Formula, Case, Functional, Result
gas-phase reaction PdCp(allyl) + NH3 → PdCp(NH2) + propene, -, PBE0-D3(BJ), size of the imaginary frequency along the reaction coordinate at the transition state 1194 1/cm; N-H distance of the breaking bond at the TS 1.410 Å; Pd-C distance of the breaking bond at the TS 3.319 Å; C-H distance of the forming bond at the TS 1.296 Å; Pd-N distance of the forming bond at the TS 2.030 Å
the gas-phase reaction Ir(EtCp)(cod) → IrH(cod) + cyclo[C(CHCH3)CHCHCHCH], "cod: 1,5-cyclooctadiene", PBE0-D3(BJ), size of the transition state's single imaginary frequency 1663 1/cm; length of the breaking C-H bond in the transition state 1.725 Å; length of the breaking Ir-C bond in the transition state 2.157 Å; length of the forming Ir-H bond in the transition state 1.787 Å
gas-phase reaction Zn(C2H5)(hfac) → ZnH(hfac) + C2H4, hfac: hexafluoroacetylacetonate, PBE0-D3(BJ), size of the transition state's single imaginary frequency 828 1/cm; length of the breaking C-H bond in the transition state 1.671 Å; length of the breaking Zn-C bond in the transition state 2.072 Å; length of the forming Zn-H bond in the transition state 1.664 Å
gas-phase reaction PbEt4 → PbHEt3 + C2H4, -, ωB97M-V, size of the imaginary frequency along the reaction coordinate at the transition state 821 1/cm; C-H distance of the breaking bond at the TS 1.338 Å; Pb-C distance of the breaking bond at the TS 2.854 Å; Pb-H distance of the forming bond at the TS 2.070 Å
gas-phase reaction Si2H6 → SiH3SiH + H2, -, PBE0-D3(BJ), size of the transition state's single imaginary frequency 949 1/cm; shortest Si-H distance in the transition state (breaking bond) 1.549 Å; longest Si-H distance in the transition state (breaking bond) 1.635 Å; length of the forming H-H bond at the TS 1.111 Å
gas-phase reaction GaH2Me → GaH + CH4, -, PBE0-D3(BJ), size of the imaginary frequency along the reaction coordinate at the transition state 1244 1/cm; Ga-H distance of the breaking bond at the TS 1.531 Å; Ga-C distance of the breaking bond at the TS 2.307 Å; C-H distance of the forming bond at the TS 1.784 Å
gas-phase reaction BH2Br → BBr + H2, -, PBE0-D3(BJ), size of the transition state's single imaginary frequency 1133 1/cm; shortest B-H distance in the transition state (breaking bond) 1.279 Å; longest B-H distance in the transition state (breaking bond) 1.542 Å; length of the forming H-H bond at the TS 0.971 Å
gas-phase reaction SiI3OC(CH3)(CHC(CH3)(O)) → CH3C(O)CHCCH2 + SiI3OH, -, PBE0-D3(BJ), size of the transition state's single imaginary frequency 1014 1/cm; length of the breaking C-H bond in the transition state 1.195 Å; length of the breaking C-O bond in the transition state 2.337 Å; length of the forming O-H bond in the transition state 1.55 Å
gas-phase reaction BMe2(nBu) → BHMe2 + C4H8, C4H8: 1-butene, PBE0-D3(BJ), size of the imaginary frequency along the reaction coordinate at the transition state 78 1/cm; C-H distance of the breaking bond at the TS 2.200 Å; B-C distance of the breaking bond at the TS 2.117 Å; B-H distance of the forming bond at the TS 1.214 Å
gas-phase reaction AlH2(hmds) → AlH + SiMe3(NHSiMe3), hmds: bis(trimethylsilyl)amido, PBE0-D3(BJ), size of the imaginary frequency along the reaction coordinate at the transition state 1516 1/cm; Al-H distance of the breaking bond at the TS 1.668 Å; Al-N distance of the breaking bond at the TS 1.975 Å; N-H distance of the forming bond at the TS 1.457 Å
gas-phase reaction SiPh(OMe)3 + H2O → SiPh(OH)(OMe)2 + MeOH, -, PBE0-D3(BJ), size of the imaginary frequency along the reaction coordinate at the transition state 773 1/cm; O-H distance of the breaking bond at the TS 1.292 Å; Si-O distance of the breaking bond at the TS 1.856 Å; O-H distance of the forming bond at the TS 1.122 Å; Si-O distance of the forming bond at the TS 1.879 Å
gas-phase reaction SiH2Me2 → SiMe2 + H2, -, PBE0-D3(BJ), size of the imaginary frequency along the reaction coordinate at the transition state 978 1/cm; shortest Si-H distance in the transition state (breaking bond) 1.544 Å; longest Si-H distance in the transition state (breaking bond) 1.693 Å; transition-state H-H bond length (bond being formed) 1.049 Å
gas-phase reaction Pt(Me-amd)2 + H2O → Pt(OH)(Me-amd) + HMe-amd, "Me-amd: N,N'-dimethylacetamidinato", PBE0-D3(BJ), size of the imaginary frequency along the reaction coordinate at the transition state 194 1/cm; O-H distance of the breaking bond at the TS 0.998 Å; Pt-N distance of the breaking bond at the TS 2.630 Å; N-H distance of the forming bond at the TS 1.684 Å; Pt-O distance of the forming bond at the TS 2.613 Å
gas-phase reaction ZnHPh → Zn + C6H6, -, PBE0-D3(BJ), size of the imaginary frequency along the reaction coordinate at the transition state 420 1/cm; Zn-H distance of the breaking bond at the TS 1.563 Å; Zn-C distance of the breaking bond at the TS 2.292 Å; C-H distance of the forming bond at the TS 2.540 Å
gas-phase reaction Zr(MeCp)2Me(OMe) + NH3 → Zr(MeCp)2(NH2)(OMe) + CH4, -, PBE0-D3(BJ), size of the imaginary frequency along the reaction coordinate at the transition state 1341 1/cm; N-H distance of the breaking bond at the TS 1.316 Å; Zr-C distance of the breaking bond at the TS 2.588 Å; C-H distance of the forming bond at the TS 1.384 Å; Zr-N distance of the forming bond at the TS 2.309 Å
the gas-phase reaction WF5 + NH3 → WF4(NH2) + HF, -, ωB97M-V, size of the imaginary frequency along the reaction coordinate at the transition state 147 1/cm; N-H distance of the breaking bond at the TS 1.570 Å; W-F distance of the breaking bond at the TS 2.291 Å; F-H distance of the forming bond at the TS 1.003 Å; W-N distance of the forming bond at the TS 2.001 Å
gas-phase reaction HfMe4 + H2S → HfMe3(SH) + CH4, -, PBE0-D3(BJ), size of the imaginary frequency along the reaction coordinate at the transition state 678 1/cm; S-H distance of the breaking bond at the TS 1.534 Å; Hf-C distance of the breaking bond at the TS 2.337 Å; C-H distance of the forming bond at the TS 1.597 Å; Hf-S distance of the forming bond at the TS 2.811 Å
the gas-phase reaction PH2(NEt2) → PH3 + EtN=CHMe, -, PBE0-D3(BJ), size of the imaginary frequency along the reaction coordinate at the transition state 904 1/cm; C-H distance of the breaking bond at the TS 2.145 Å; P-N distance of the breaking bond at the TS 1.610 Å; P-H distance of the forming bond at the TS 1.429 Å
the gas-phase reaction GaH2(NiPr2) → GaH2(NHiPr) + propene, -, PBE0-D3(BJ), size of the imaginary frequency along the reaction coordinate at the transition state 1273 1/cm; C-H distance of the breaking bond at the TS 1.662 Å; N-C distance of the breaking bond at the TS 1.555 Å; N-H distance of the forming bond at the TS 1.171 Å
gas-phase reaction Rh(Me-amd)(cod) + H2 → RhH(cod) + HMe-amd, "Me-amd: N,N'-dimethylacetamidinato, cod: 1,5-cyclooctadiene", PBE0-D3(BJ), size of the imaginary frequency along the reaction coordinate at the transition state 290 1/cm; transition-state H-H bond length (bond being broken) 0.852 Å; Rh-N distance of the breaking bond at the TS 2.761 Å; N-H distance of the forming bond at the TS 1.710 Å; Rh-H distance of the forming bond at the TS 1.815 Å
the gas-phase reaction In(iBu)3 → InH(iBu)2 + Me2C=CH2, -, PBE0-D3(BJ), size of the imaginary frequency along the reaction coordinate at the transition state 806 1/cm; C-H distance of the breaking bond at the TS 1.683 Å; In-C distance of the breaking bond at the TS 2.366 Å; In-H distance of the forming bond at the TS 1.869 Å
gas-phase reaction GaH2(iPr) → GaH + C3H8, -, PBE0-D3(BJ), size of the imaginary frequency along the reaction coordinate at the transition state 763 1/cm; Ga-H distance of the breaking bond at the TS 1.552 Å; Ga-C distance of the breaking bond at the TS 2.434 Å; C-H distance of the forming bond at the TS 1.983 Å
gas-phase reaction Zn(OEt)2 → Zn(OH)(OEt) + C2H4, -, PBE0-D3(BJ), size of the imaginary frequency along the reaction coordinate at the transition state 1588 1/cm; C-H distance of the breaking bond at the TS 1.532 Å; O-C distance of the breaking bond at the TS 1.711 Å; O-H distance of the forming bond at the TS 1.151 Å
the gas-phase reaction ZrCl4 + H2S → ZrCl3(SH) + HCl, -, PBE0-D3(BJ), size of the imaginary frequency along the reaction coordinate at the transition state 169 1/cm; S-H distance of the breaking bond at the TS 1.831 Å; Zr-Cl distance of the breaking bond at the TS 2.783 Å; Cl-H distance of the forming bond at the TS 1.422 Å; Zr-S distance of the forming bond at the TS 2.563 Å